Computed values

Within r²SCAN+rVV10, a surface Si atom (bonded to 3 Co and 3 Si, and to Cl of the adsorbate; level with the adsorbate-free surface's top heavy atom; one of 3 alike) beside reacted WCl6 (split into Cl5W (on Co and Si) and Cl (on Si)) on CoSi2(111) (bare, Si-Co-Si termination) (coverage 0.91 per nm²) (remark: other products may be lower) is found to have a distance from Si to its nearest bonded Co neighbour of 2.23 Å, a largest bonded Si–Co distance of 2.30 Å, a shortest Si–Si bond length of 2.54 Å, a maximum Si–Si bond length of 2.61 Å and a Si–Cl bond length to the adsorbate of 2.16 Å.